formula & case & theory & remark & result \\
\hline
amorphous indium gallium zinc oxide with an atomic ratio of In:Ga:Zn = 2:3:1 & O atom (of those within 4 Å) whose 1s level changes most at an O vacancy (charge 0) & DFT-r2SCAN & such values missed their lab check; a learned potential made the glass; some sites may ionize in a larger cell & ¹⁷O C_Q magnitude (mean of 7 sites) 4.09 MHz; lower end of the range of ¹⁷O C_Q magnitudes across 7 sites 2.96 MHz; maximum magnitude of the ¹⁷O quadrupolar coupling constant C_Q over 7 sites 5.63 MHz; 1σ dispersion in the magnitude of C_Q (e²qQ/h) for ¹⁷O over 7 sites 0.93 MHz \\
the gas-phase ligand exchange TiI4 + Al(C2H5)3 → Ti(C2H5)I3 + Al(C2H5)2I & - & CCSD(T)//ωB97X-D3(BJ) & not checked against measurements & enthalpy of reaction at 298 K -18.5 kJ mol⁻¹ \\